bare W(110), reaction Hf(MeCp)2Me(OMe) → Hf(MeCp)2(OMe)* + Me* (Hf(MeCp)2Me(OMe) = methoxo(methyl)bis(methylcyclopentadienyl)hafnium) at a full inhibitor layer of acetylacetone (enol) (bound by Hacac → C5H7O2* + ½ H2; 2.7 per nm²), 1.48 nm² cell, gas at 10 Pa by transition-state theory on r2SCAN+rVV10 (remark: not checked against measurements; a higher saddle may lie on the way; from a constrained structure, not a true saddle; the inhibitors move aside, over an unknown barrier; the product can fall back, so it assumes a further step that takes 1 s; with estimated vibrations) -> log10 of the site-normalised net rate (s⁻¹) at 150 °C, parallel reactions not considered -28.9, log10 of the site-normalised net rate (s⁻¹) at 250 °C, parallel reactions not considered -25.6, log10 of the site-normalised net rate (s⁻¹) at 350 °C, parallel reactions not considered -24.2